First-principles data

Calculations on Cl_O-Zn_Ga in monoclinic gallium(III) oxide (charge +1, spin 1/2, on the Ga site with 4 O at a mean 1.84 Å and the O site with 3 Ga at a mean 1.91 Å, about C1 symmetry) with r2SCAN on HSE06 geometries yield a total chlorine spin population of 0.00 electrons, a total gallium spin population of -0.02 electrons, a total oxygen spin population of 1.02 electrons and a total zinc spin population of 0.00 electrons.